Simulation summary

| Compound | Symmetry | System | Method | Remark | Result |
|---|---|---|---|---|---|
| Pt5S2Se6Te2 | P1 | Sb substituting for Te (site 1 of 2), 1 in 4 | rev-vdW-DF2 | doubtful: it includes the strain energy of another functional's geometry | substitution energy 0.27 eV |
| yttrium silver tin telluride YAgSnTe₃ | No. 11 | neutral missing Ag atom, 24-atom cell | r²SCAN | - | mean radial shift ⟨Δr⟩ of the defect's first neighbours (negative if inward) -0.091 Å; largest displacement of a host atom 0.933 Å |
| Ag-Cu compound Ag₄Cu₃ | No. 139 | (101) surface, 8.4 Å film | EAM (force field) | - | surface energy γ 1.31 J/m^2 |
| MoCo3 | Pmmn | (100) surface, 6.0 Å film | optPBE-vdW | - | E_vac − EF 5.10 eV |
| Au8SiGeO8 | P-4 | - | HSE06 | - | calculated energy band gap 1.53 eV |
| Mg2Mn2TeSe3 | Fmm2 | - | GGA-PBEsol | not the ground state | formation energy -0.62 eV/atom |
| zirconium cobalt phosphide ZrCo₂P₂ | No. 139 | - | GGA-PBEsol | - | cell length a 3.658 Å; c lattice constant 9.284 Å; D_calc 7.245 g cm⁻³; mean nearest-neighbour distance 2.311 Å; shortest interatomic distance d_min 2.183 Å |
| Hf₂PtS₄Se₂ | No. 156 | neutral missing S atom (site 4 of 4), 36-atom cell | r²SCAN+D3(BJ) | doubtful: the moment doesn't fit the electron count, so bands are partly filled on this k-mesh | net spin magnetization integrated over the cell 1.875 μB; largest local spin magnetic moment μ_spin 0.203 μB |